First-principles data

r2SCAN on r2SCAN+rVV10 geometries gives a C atom (in C9H23HfN2O; bonded to 3 H and N; 3.0 Å above the adsorbate-free surface's top heavy atom) of the adsorbed product of the step O-Hf(NEtMe)3* + iPrOH → O-Hf(NEtMe)2(OiPr)* + HNEtMe (earlier: Hf(NEtMe)4 binds at O-H and loses NEtMe as HNEtMe) on α-cristobalite SiO2(101) slab with single (Q3) silanols at a coverage of 4.9 nm⁻² (at a coverage of 0.61/nm²) (remark: the product may have lower forms) a ground-state Bader charge of C of 0.36 e, a Bader charge of C with the core hole (hole charge included) of -0.76 e and a Bader electrons gained by the adsorbate upon core-hole creation (overestimates the charge transfer) of 0.09.
r2SCAN on r2SCAN+rVV10 geometries gives a C atom (bonded to 3 H and Si; one of 3 alike) of intact adsorbed SiMe3(NMe2) on non-crystalline Al2O3 carrying 7.2 OH per nm² of surface (at a coverage of 0.90/nm²) (remark: one small patch, and a learned potential made the glass; the surface is metastable, as it has a lower form) a ground-state Bader charge of C of -0.79 e, a Bader charge of C with the core hole (hole charge included) of -1.41 e, a Bader electrons gained by the adsorbate upon core-hole creation (overestimates the charge transfer) of 0.08 and a highest minus lowest initial-state C 1s core-level shift (CLS) among like atoms of 0.44 eV.